When B20 FeSi is calculated with HSE, the strong optical absorption onset E$_{onset}$ at 10 μm⁻¹ is 2.251 eV, the reflectance at 589 nm is 40.14 %, the index of refraction at 589 nm is 4.429, the index of refraction at 193 nm is 2.727 and the k at 193 nm is 2.111. We ran DFT-LDA on RhCo$_{4}$ (space group I4/m) (remark: doubtful: it includes the strain energy of another functional's geometry) and found that its ΔE$_{f}$ is 0.08 eV atom⁻¹. We ran optB88-vdW on cubic perovskite SrNbO3 (space group Pm-3m) (+2% biaxial strain in the (001) plane) and found that its theoretical VBM–CBM gap is 0.00 eV. When AgSe$_{2}$O$_{5}$ (space group C2/c) ((001)-plane biaxial strain: -3%) is calculated with HSE06+D3(BJ), the theoretical VBM–CBM gap is 0.00 eV. We ran r²SCAN on Hf3CdC2 (space group P63/mmc) (+0.8% biaxial strain in the (11-20) plane) and found that its DOS within ~0.4 eV of E$_{F}$ is 0.328 states/eV per atom, its elastic strain energy is 2.021 meV per atom and its direction-averaged in-plane stress σ$_{ip}$ (positive for tension) is 2.484 GPa. When ordered Sr$_{0.5}$Ba$_{0.5}$O$_{2}$ (space group C2/m) is calculated with AM05, the ΔE$_{f}$ is -2.10 eV atom⁻¹. We ran rev-vdW-DF2 on 1T-HfS$_{2}$ (uniaxial [0001] strain of -1%) and found that its cell volume per atom is 21.8 Å^3/atom. When CoPtAs (space group P4/nmm) is calculated with HSE (remark: doubtful: the cells may be in different spin or electronic states, so their differences needn't come from the stated change), the DOS within ~0.2 eV of E$_{F}$ is 0.218 states/eV per atom. We ran r²SCAN on Ir$_{4}$CuAl$_{3}$ (space group Pmmm) and found that its mass density is 14.31 g/cm3, its nearest-neighbor distance averaged over all atoms is 2.561 angstrom, its cell length a is 2.984 angstrom, its unit-cell parameter b is 4.213 angstrom, its cell parameter along the c axis is 8.435 angstrom and its average of the 12 shortest interatomic distances from the Ir site is 2.712 angstrom. When V$_{2}$CrFe$_{9}$ (space group P4/mmm) is calculated with r²SCAN (remark: doubtful), the magnetic moment is 1.12 μB per atom. When Fe$_{2}$PtPdNi$_{4}$ (space group P4/mmm) is calculated with GGA-PBEsol, the magnetic moment is 1.17 μB per atom. We ran PET-OMat-S (machine-learned potential) on Ir7Pd2 (space group P-62m) (on the lattice of Ni7Pd2) and found that its shear modulus (VRH average) is 209.8 GPa, its Hill-averaged Young's modulus is 576.1 GPa, its elastic stiffness constant C$_{11}$ is 1108 GPa, its elastic stiffness constant C$_{12}$ is 676.4 GPa, its elastic stiffness constant C$_{13}$ is 506.1 GPa and its elastic stiffness constant C$_{33}$ is 1225 GPa.